DFT results

ordered In0.5Al0.5P0.5Sb0.5 (space group R3m), +2% (0001) biaxial strain by CHGNet 0.3.0 (machine-learned potential) (remark: doubtful: it relaxed to a cell whose proportions differ from the given one's by over 8%) => average volume per atom 26.9 Å³/atom
Fe2CoNi (space group P4/mmm), +1% (100) biaxial strain by DFT (PBEsol) => density of states N(E) averaged over approximately EF ± 0.2 eV 1.198 states/eV per atom, average vF 2.275 10⁵ m/s, spin polarization near EF -76.02 %, largest atomic spin magnetic moment 2.667 Bohr magnetons, strain energy per atom 0.073 meV atom⁻¹, direction-averaged in-plane stress σip (positive for tension) 0.108 GPa
Ge5Si9 (space group Cm) by PET-MAD-S 1.6 (machine-learned potential) => compression modulus 81 GPa
CaZn2P2 (space group P-3m1), -0.75% (11-20) biaxial strain by DFT (PBEsol) => electron band mass 0.32 m_0